Simulation summary

Calculations on Fe5Pt3 (Cmmm) with DFT-r2SCAN yield a near-Fermi-level density of states (DOS, window half-width ≈ 0.4 eV) of 0.659 states/eV per atom, a degree of spin polarisation around EF of -59.79 % and a highest spin magnetic moment among all atomic sites of 3.204 Bohr magnetons.
Calculations on a neutral missing cobalt atom in ScCoP (Pnma) (24 atoms per supercell) with DFT-r2SCAN yield a mean radial shift ⟨Δr⟩ of the defect's first neighbours (negative if inward) of 0.035 angstrom and a maximum atomic displacement in the host lattice of 0.132 angstrom.
Calculations on a (110)-oriented ScRh4 surface (I4/m) (slab thickness = 8.6 Å) with SCAN+rVV10 yield an electron work function of 4.84 eV.
Calculations on a neutral W-on-Ti antisite in Ti2WIn (P4/mmm) (32-atom cell) with DFT-r2SCAN yield a near-Fermi-level density of states (DOS, window half-width ≈ 0.4 eV) of 0.573 states/eV per atom.